| crystal | symmetry | system | functional | remark | result |
|---|---|---|---|---|---|
| monoclinic zirconium(IV) oxide | - | aluminum–tantalum defect pair (Al_Zr–Ta_Zr), charge -1, spin 1/2, about C1 symmetry, nucleus: Zr with 7 O at 2.04 to 2.28 Å, 3.4 Å from the atom with the most spin | r2SCAN on HSE06 geometries | not checked against measurements | quadrupole coupling eQVzz/h of ⁹¹Zr -20.0 MHz |
| ordered Hf0.5Zr0.5O2 | Pc | platinum substituting for hafnium (Pt_Hf), polar orthorhombic phase, Hf and Zr in alternate (001) planes, charge -1, spin 1/2, about C1 symmetry, nucleus: Zr with 7 O at 2.03 to 2.28 Å, 3.22 Å from the atom with the most spin | HSE06 | not checked against measurements | quadrupole coupling eQVzz/h of ⁹¹Zr -32.7 MHz; field-gradient asymmetry η 0.76 |